DFT results

Compound; Symmetry; System; Method; Remark; Result
GdCoIn5; P4/mmm, no. 123; -; DFT (r2SCAN); -; net moment 0.00 μB per atom
BeZnGe2As4; I-42m, no. 121; Br interstitial defect; a hydrogen-like model (on r2SCAN's band mass); a hydrogen-like estimate; "defect's donor level, below the conduction-band bottom 0.01 eV; defect's deepest level, from the nearer band edge 0.01 eV"
Al32SnGe15S16; P-4, no. 81; -; r2SCANh; -; "calculated band gap with spin-orbit coupling 1.79 eV; density 3.05 g/cm³; energy above competing phases 51 meV/atom"
Ca3Ni2In3; C2/m; (100) surface, sites: 1; RPA, on RPBE's structures; -; "adsorption energy of H in the RPA -0.25 eV; adsorption energy of CO in the RPA -0.23 eV; adsorption energy of H less that of CO in the RPA -0.02 eV"
monoclinic ZnSiO3 pyroxene(110) slab; -; -; DFT (r2SCAN); -; surface energy 0.97 J/m²
SnSi2O6(110) slab; C2/c, no. 15; -; DFT (r2SCAN); -; surface energy 1.08 J/m²
AgCuIn2Te2S2; C2, no. 5; -; r2SCAN+rVV10; -; net moment 0.00 μB per atom
TiSn2S4; Pbam, no. 55; -; r2SCAN+rVV10; -; "density 3.96 g/cm³; energy above competing phases 39 meV/atom; cohesive energy 4.36 eV/atom"
CuC6O4N6H4; P21/c, no. 14; -; hybrid DFT (HSE06); -; calculated band gap 4.30 eV
Hf5Ru3; P4/mmm, no. 123; -; DFT (r2SCAN); -; bulk modulus 171 GPa
Cu16SbP15N32; I-4; -; r2SCANh; -; calculated band gap 2.66 eV
cubic perovskite SrFeO3; Pm-3m; -; r2SCAN+U; -; "shear modulus 103 GPa; Young's modulus 255 GPa"
Bi2Sb2S3; R-3m; no spin; r2SCAN+D4; -; energy of formation -0.29 eV per atom
cubic GaAs; -; Cu interstitial defect; a hydrogen-like model (on r2SCAN's band mass); a hydrogen-like estimate; "defect's donor level, below the conduction-band bottom 0.01 eV; defect's deepest level, from the nearer band edge 0.01 eV"
HfTi2; P6/mmm, no. 191; -; DFT (r2SCAN); -; volume 19.1 Å³ per atom
Sr7CaTi12O32; Cm; -; hybrid DFT (HSE06); -; net moment 0.00 μB per atom